{"compound": "BaSiAs2", "space_group": "I-42d, No. 122", "method": "r2SCAN+rVV10 shifted to the HSE06 gap", "n_∞": 3.15, "electronic dielectric constant": 9.93, "index of refraction n for 589 nm light": 3.76, "birefringence in the long-wavelength limit": 0.377, "optical birefringence at 589 nm": 0.461, "photon energy at which the direct absorption coefficient reaches 1 μm⁻¹ [eV]": 2.07}
{"compound": "pure-silica chabazite (SiO2)", "space_group": "R-3m", "method": "r2SCAN shifted to the HSE06 gap", "n_∞": 1.33, "electronic dielectric constant": 1.76, "index of refraction n for 589 nm light": 1.33, "birefringence in the long-wavelength limit": 0.000, "optical birefringence at 589 nm": 0.000, "Abbe value": 85, "measured": "SiO2 (amorphous): electronic permittivity = 2.1; SiO2 (phase not stated): size of the birefringence = 0.009; SiO2 (quartz, P3121): refractive index = 1.54 (rounded)"}
{"compound": "C9H7CrO3", "space_group": "P-1, No. 2", "method": "r2SCAN+rVV10 shifted to the HSE06 gap", "n_∞": 1.95, "electronic dielectric constant": 3.82, "index of refraction n for 589 nm light": 2.07, "birefringence in the long-wavelength limit": 0.085, "optical birefringence at 589 nm": 0.198, "Abbe value": 8.3}
{"compound": "PaPbLi2Cl8", "space_group": "P-1, No. 2", "method": "r2SCAN+rVV10 shifted to the HSE06 gap", "n_∞": 1.74, "electronic dielectric constant": 3.03, "index of refraction n for 589 nm light": 1.77, "birefringence in the long-wavelength limit": 0.068, "optical birefringence at 589 nm": 0.074, "Abbe value": 40}
{"compound": "La4O4(PO4)Cl", "space_group": "Pmn21", "method": "r2SCAN shifted to the HSE06 gap", "n_∞": 1.88, "electronic dielectric constant": 3.53, "index of refraction n for 589 nm light": 1.91, "birefringence in the long-wavelength limit": 0.036, "optical birefringence at 589 nm": 0.038, "Abbe value": 47}
{"compound": "AlFeMgO4", "space_group": "Imma, No. 74", "method": "r2SCAN+U shifted to the HSE06 gap", "n_∞": 1.87, "electronic dielectric constant": 3.51, "index of refraction n for 589 nm light": 1.92, "birefringence in the long-wavelength limit": 0.031, "optical birefringence at 589 nm": 0.036, "Abbe value": 27}
{"compound": "Rh3CuSr2O8", "space_group": "Cm, No. 8", "method": "r2SCAN shifted to the HSE06 gap", "n_∞": 3.03, "electronic dielectric constant": 9.18, "index of refraction n for 589 nm light": 1.95, "birefringence in the long-wavelength limit": 0.947, "optical birefringence at 589 nm": 0.788, "photon energy at which the direct absorption coefficient reaches 1 μm⁻¹ [eV]": 1.01}
{"compound": "KCdZnCl5", "space_group": "C2/c", "method": "r2SCAN+rVV10 shifted to the HSE06 gap", "n_∞": 1.73, "electronic dielectric constant": 2.98, "index of refraction n for 589 nm light": 1.75, "birefringence in the long-wavelength limit": 0.026, "optical birefringence at 589 nm": 0.029, "Abbe value": 38}
{"compound": "Sr2LaNbO6", "space_group": "C2/m", "method": "r2SCAN shifted to the HSE06 gap", "n_∞": 2.02, "electronic dielectric constant": 4.07, "index of refraction n for 589 nm light": 2.06, "birefringence in the long-wavelength limit": 0.029, "optical birefringence at 589 nm": 0.033, "Abbe value": 31}
{"compound": "Pa2MgO6", "space_group": "Pnnm, No. 58", "method": "r2SCAN shifted to the HSE06 gap", "n_∞": 1.96, "electronic dielectric constant": 3.86, "index of refraction n for 589 nm light": 2.01, "birefringence in the long-wavelength limit": 0.055, "optical birefringence at 589 nm": 0.058, "Abbe value": 33}
{"compound": "Bi2AgSbO6", "space_group": "R3, No. 146", "method": "r2SCAN shifted to the HSE06 gap+SOC", "n_∞": 2.33, "electronic dielectric constant": 5.41, "index of refraction n for 589 nm light": 2.44, "birefringence in the long-wavelength limit": 0.062, "optical birefringence at 589 nm": 0.085, "Abbe value": 14}
{"compound": "HgK2Rb2P2", "space_group": "R-3m, No. 166", "method": "r2SCAN+rVV10 shifted to the HSE06 gap", "n_∞": 2.28, "electronic dielectric constant": 5.18, "index of refraction n for 589 nm light": 2.76, "birefringence in the long-wavelength limit": 0.663, "optical birefringence at 589 nm": 1.199, "photon energy at which the direct absorption coefficient reaches 1 μm⁻¹ [eV]": 2.22}
{"compound": "NaScAt4", "space_group": "P2/m", "method": "r2SCAN shifted to the HSE06 gap+SOC", "n_∞": 2.37, "electronic dielectric constant": 5.60, "index of refraction n for 589 nm light": 2.63, "birefringence in the long-wavelength limit": 0.145, "optical birefringence at 589 nm": 0.346, "photon energy at which the direct absorption coefficient reaches 1 μm⁻¹ [eV]": 1.47}
{"compound": "ErHBr2", "space_group": "R3m, No. 160", "method": "r2SCAN+rVV10 shifted to the HSE06 gap", "n_∞": 2.09, "electronic dielectric constant": 4.36, "index of refraction n for 589 nm light": 2.15, "birefringence in the long-wavelength limit": 0.066, "optical birefringence at 589 nm": 0.080, "Abbe value": 26}
{"compound": "PdRb3F5", "space_group": "P4/mbm, No. 127", "method": "r2SCAN shifted to the HSE06 gap", "n_∞": 1.52, "electronic dielectric constant": 2.30, "index of refraction n for 589 nm light": 1.53, "birefringence in the long-wavelength limit": 0.017, "optical birefringence at 589 nm": 0.019, "Abbe value": 61}
{"compound": "sodium hexafluorostannate", "space_group": "P42/mnm, No. 136", "method": "r2SCAN shifted to the HSE06 gap", "n_∞": 1.37, "electronic dielectric constant": 1.89, "index of refraction n for 589 nm light": 1.38, "birefringence in the long-wavelength limit": 0.014, "optical birefringence at 589 nm": 0.015, "Abbe value": 90}